[transition-state theory on HSE06-D3(BJ)//r2SCAN+rVV10] α-cristobalite SiO2(101) surface with a single-silanol density of 4.9 nm⁻², reaction O-[C3H9Si]* + HfCl4 → O-HfCl3* + [C3H9Si]Cl at a full inhibitor layer of (dimethylamino)trimethylsilane (bound by SiMe3(NMe2) + H* → SiC3H9* + C2H7N; 2.5 per nm²), less one molecule per cell,, 1.63 nm² slab cell, gas phase at 10 Pa (remark: not checked against measurements; with estimated vibrations): log10 of the net turnover frequency in s⁻¹ at 150 °C, neglecting competing reactions = -14.0, log10 of the net turnover frequency in s⁻¹ at 250 °C, neglecting competing reactions = -10.9, log10 of the net turnover frequency in s⁻¹ at 350 °C, neglecting competing reactions = -9.3
[transition-state theory on rev-vdW-DF2//r2SCAN+rVV10] a-HfO2 slab with 6.7 surface OH per nm², reaction [C6H5FN]* + HfCl4 → Cl* + [C6H5FN]HfCl3 at a full inhibitor layer of FC6H4NH2 (bound by FC6H4NH2 + OH* → C6H5NF* + H2O; 3.3 per nm²), less one molecule per cell,, 1.19 nm² slab cell, gas phase at 10 Pa (remark: not checked against measurements; from a constrained structure, not a true saddle; in the adsorbed product the ligand only bridges to the surface; one patch of a glass that a learned potential made; with estimated vibrations): log10 of the net turnover frequency in s⁻¹ at 150 °C, neglecting competing reactions = -6.8, log10 of the net turnover frequency in s⁻¹ at 250 °C, neglecting competing reactions = -1.8, log10 of the net turnover frequency in s⁻¹ at 350 °C, neglecting competing reactions = 1.5
[transition-state theory on optB88-vdW//r2SCAN+rVV10] bare TiN(100), reaction C4H7O2* → C4H7O* + O* at a full inhibitor layer of butanoic acid (bound by nPrCOOH → C4H7O2* + ½ H2; 5.6 per nm²), 1.78 nm² cell (remark: r2SCAN+rVV10 missed its lab check on layers' densities and losses; faster ways of decomposing weren't searched; the loss may only thin the layer; the product can fall back, so it assumes a further step that takes 1 s; the products may lie far above their lowest places; with estimated vibrations): log10 of the net turnover frequency in s⁻¹ at 150 °C, neglecting competing reactions = -23.6, log10 of the net turnover frequency in s⁻¹ at 250 °C, neglecting competing reactions = -19.1, log10 of the net turnover frequency in s⁻¹ at 350 °C, neglecting competing reactions = -16.1, log10 of the net turnover frequency in s⁻¹ at 450 °C, neglecting competing reactions = -13.9
[transition-state theory on rev-vdW-DF2//r2SCAN+rVV10] bare (0001) face of ruthenium, reaction Ru(EtCp)2 → C14H17Ru* + H* (by C-H scission; Ru(EtCp)2 = bis(ethylcyclopentadienyl)ruthenium) at a full inhibitor layer of FC6H4NH2 (bound by FC6H4NH2 → C6H5NF* + ½ H2; 2.5 per nm²), less one molecule per cell,, 1.57 nm² slab cell, gas phase at 10 Pa (remark: not checked against measurements; assumes that the H is carried off; with estimated vibrations): log10 of the net turnover frequency in s⁻¹ at 150 °C, neglecting competing reactions = 3.4, log10 of the net turnover frequency in s⁻¹ at 250 °C, neglecting competing reactions = 2.4, log10 of the net turnover frequency in s⁻¹ at 350 °C, neglecting competing reactions = 1.8
[transition-state theory on r2SCAN+rVV10] bare Cu(111), reaction Co(CO)3(NO) → Co(CO)3* + NO* at a full inhibitor layer of aniline (bound by aniline → C6H6N* + ½ H2; 5.4 per nm²), less one molecule per cell,, 1.48 nm² cell, gas at 10 Pa (remark: not checked against measurements; from a constrained structure, not a true saddle; the product can fall back, so it assumes a further step that takes 1 s; the top may be a constrained point on the way into the layer; with estimated vibrations): log10 of the net turnover frequency in s⁻¹ at 150 °C, neglecting competing reactions = -22.1, log10 of the net turnover frequency in s⁻¹ at 250 °C, neglecting competing reactions = -20.4, log10 of the net turnover frequency in s⁻¹ at 350 °C, neglecting competing reactions = -19.2
[transition-state theory on optB88-vdW//r2SCAN+rVV10] amorphous Si3N4 film surface with NH2 and NH site densities of 4.3 and 4.3 nm⁻², respectively, reaction [C2H3O2]* + MoCp2H2 → H* + [C2H3O2]MoH(C5H5)2 (MoCp2H2 = bis(cyclopentadienyl)dihydridomolybdenum) at a full inhibitor layer of acetic acid (bound by AcOH + NH2* → C2H3O2* + NH3; 4.3 per nm²), less one molecule per cell,, 1.16 nm² slab cell, gas phase at 10 Pa (remark: not checked against measurements; a higher saddle may lie on the way; an unconfirmed saddle; its edge-sharing tetrahedra may be unusually reactive; one patch of a glass that a learned potential made; the slab has a lower form; with estimated vibrations): log10 of the net turnover frequency in s⁻¹ at 150 °C, neglecting competing reactions = -26.1, log10 of the net turnover frequency in s⁻¹ at 250 °C, neglecting competing reactions = -21.4, log10 of the net turnover frequency in s⁻¹ at 350 °C, neglecting competing reactions = -18.2
[transition-state theory on optB88-vdW//r2SCAN+rVV10] wurtzite CoO(0001) with 5.7 bridging OH per nm² (a model of native cobalt oxide), reaction RuCpEt(CO)2 → C9H9O2Ru* + H* (by C-H scission; RuCpEt(CO)2 = dicarbonyl(cyclopentadienyl)(ethyl)ruthenium), 1.40 nm² slab cell, gas phase at 10 Pa (remark: r2SCAN+rVV10 missed its lab check on sticking probabilities; a by-product's leaving isn't counted; a lower path may exist; the product can fall back, so it assumes a further step that takes 1 s; this method nearly closes the oxide's gap; with estimated vibrations): log10 of the net turnover frequency in s⁻¹ at 150 °C, neglecting competing reactions = -8.3, log10 of the net turnover frequency in s⁻¹ at 250 °C, neglecting competing reactions = -9.6, log10 of the net turnover frequency in s⁻¹ at 350 °C, neglecting competing reactions = -10.4, log10 of the net turnover frequency in s⁻¹ at 450 °C, neglecting competing reactions = -11.0
[transition-state theory on rev-vdW-DF2//r2SCAN+rVV10] bare (110) face of tungsten, reaction Hf(NMe2)4 → C8H23HfN4* + H* (by C-H scission; Hf(NMe2)4 = tetrakis(dimethylamido)hafnium) at a full inhibitor layer of aniline (bound by aniline → C6H6N* + ½ H2; 2.7 per nm²), less one molecule per cell,, 1.48 nm² slab cell, gas phase at 10 Pa (remark: not checked against measurements; assumes that the H is carried off; with estimated vibrations): log10 of the net turnover frequency in s⁻¹ at 150 °C, neglecting competing reactions = -3.5, log10 of the net turnover frequency in s⁻¹ at 250 °C, neglecting competing reactions = -4.1, log10 of the net turnover frequency in s⁻¹ at 350 °C, neglecting competing reactions = -4.5
[transition-state theory on rev-vdW-DF2//r2SCAN+rVV10] 4H-SiC(0001), with one H on each top Si atom, reaction Si-H* + Hf(MeCp)2Me(OMe) → Si-Hf(MeCp)2(OMe)* + CH4 (Hf(MeCp)2Me(OMe) = methoxo(methyl)bis(methylcyclopentadienyl)hafnium), 0.98 nm² cell, gas at 10 Pa (remark: this method missed its lab check on sticking probabilities; a lower path may exist; on the hexagonally stacked one of this polytype's two terraces): log10 of the net turnover frequency in s⁻¹ at 150 °C, neglecting competing reactions = -23.3, log10 of the net turnover frequency in s⁻¹ at 250 °C, neglecting competing reactions = -19.3, log10 of the net turnover frequency in s⁻¹ at 350 °C, neglecting competing reactions = -16.6, log10 of the net turnover frequency in s⁻¹ at 450 °C, neglecting competing reactions = -14.6
[transition-state theory on rev-vdW-DF2//r2SCAN+rVV10] a-Al2O3 slab with 7.2 surface OH per nm², reaction O-H* + Ru(acac)2(CO)2 → O-Ru(acac)(CO)2* + Hacac (Ru(acac)2(CO)2 = bis(acetylacetonato)dicarbonylruthenium), 2.22 nm² slab cell, gas phase at 10 Pa (remark: this method missed its lab check on sticking probabilities; one patch of a glass that a learned potential made; the slab has a lower form): log10 of the net turnover frequency in s⁻¹ at 150 °C, neglecting competing reactions = -9.5, log10 of the net turnover frequency in s⁻¹ at 250 °C, neglecting competing reactions = -7.7, log10 of the net turnover frequency in s⁻¹ at 350 °C, neglecting competing reactions = -6.9, log10 of the net turnover frequency in s⁻¹ at 450 °C, neglecting competing reactions = -6.3